DFT results

r²SCAN molecular dynamics predicts that the recoil ejection of GeCl from the surface of H-terminated Si₀.₅Ge₀.₅(100)-(2×1), one H per dimer atom, with Cl replacing H at 4.9 nm⁻² (kick along the outward normal to the group GeCl as a whole, which has 2 Ge-Si and 1 Ge-Ge bonds to the surface and whose Ge lies 2.10 Å below the highest atom, 1.22 nm² cell at 0 K, one trajectory after a recoil of 7.221 eV) has a m(GeCl) within the atomic spheres at t = 185.59 fs of 0.22 Bohr magnetons.